Simulation summary

Compound & Space group & Functional & Square of the largest thickness-shear coupling factor k [%] & Maximum e31,f of a clamped film [C/m²] & Highest figure of merit for piezoelectric energy harvesting [GPa] \\
\hline
Ir1 Sb1 Te1 & P2_13 & r2SCAN & 0.1 & 0.17 & 0.1 \\
Mg4 Mn1 Se5 & I-4 & r2SCAN+rVV10 and HSE06 & 3.3 & 0.24 & 0.92 \\
Cr1 Se4 Ti1 V1 & Cm & r2SCAN and PBEsol+U & 0.4 & 0.29 & 0.61 \\
aluminium monoxycarbide (Al2CO) & Pna2_1 & r2SCAN & 5.5 & 0.86 & 6.7 \\
Zn2FeWO6 & P1 & r2SCAN+U and HSE06 & 5.8 & 1.26 & 4.8 \\
Mn1 S1 Se4 Zn4 & Imm2 & r2SCAN and PBEsol+U & 0.2 & 0.07 & 0.06 \\
NbRuSb half-Heusler & - & r2SCAN & 8.9 & 1.82 & 10.3 \\
ordered CdSe0.5S0.5 & P3m1 & r2SCAN+rVV10 and r2SCAN & 5.0 & 0.42 & 2.1 \\
BiIrS & P213 & r2SCAN & 0.0 & 0.05 & 0 \\
In1 S1 Se1 Y1 & P-6m2 & r2SCAN+rVV10 and r2SCAN & 0.4 & 0.20 & 0.18 \\
Cu1 Mg1 Mn3 O8 & Cm & r2SCAN+U and HSE06 & 1.1 & 0.37 & 2.1 \\
La3Au3Bi4 & I-43d & r2SCAN+rVV10 and r2SCAN & 1.2 & 0.42 & 0.59 \\